bare (0001) face of ruthenium, reaction HfCp2Me2 → C12H15Hf* + H* (by C-H scission; HfCp2Me2 = bis(cyclopentadienyl)dimethylhafnium) at a full inhibitor layer of 3-hexyne (bound by hexyne → C6H9* + ½ H2; 3.2 per nm²), in-plane cell area 1.57 nm², pressure of the gas 10 Pa by transition-state theory on r2SCAN+rVV10 (remark: not checked against measurements; the inhibitors move aside, over an unknown barrier; with estimated vibrations) → Arrhenius activation energy of the reaction from the adsorbed state (250 °C) 2.48 eV, log10 of the prefactor of the reaction from the adsorbed state in s⁻¹ (250 °C) 10.6, log10 of the rate constant of the reaction from the adsorbed state in s⁻¹ (250 °C) -13.4, log10 of the reverse rate constant in s⁻¹ (250 °C) 3.0, log10 of the reaction probability per collision (250 °C) -25.7
bare noncrystalline HfO$_2$, reaction Ru(dmbd)(CO)3 → RuC9H10O3* (in which its C bonds to the surface's O; Ru(dmbd)(CO)3 = tricarbonyl(2,3-dimethylbutadiene)ruthenium), in-plane cell area 1.19 nm², pressure of the gas 10 Pa by transition-state theory on r2SCAN+rVV10 (remark: this method missed its lab check on sticking probabilities; one patch of a glass that a learned potential made) → Arrhenius activation energy of the reaction from the adsorbed state (250 °C) 0.51 eV, log10 of the prefactor of the reaction from the adsorbed state in s⁻¹ (250 °C) 11.7, log10 of the rate constant of the reaction from the adsorbed state in s⁻¹ (250 °C) 6.8, log10 of the reverse rate constant in s⁻¹ (250 °C) 5.6, log10 of the forward rate per site in s⁻¹, ignoring the reverse reaction (250 °C) 3.9